Computed values

monoclinic HfO2 [No. 14], oxygen–hafnium divacancy, charge -1, spin 1/2, on the O site with 3 Hf at a mean 2.08 Å, about C1 symmetry, nucleus: Hf with 7 O at 2.01 to 2.26 Å, 2.12 Å from the atom with the most spin; HSE06 (remark: this charge is never the stable one; the isotropic part lacks core polarization); principal ¹⁷⁷Hf hyperfine value (smallest in size): -20.9 MHz; principal ¹⁷⁷Hf hyperfine value (middle in size): -21.6 MHz; principal ¹⁷⁷Hf hyperfine value (largest in size): -24.0 MHz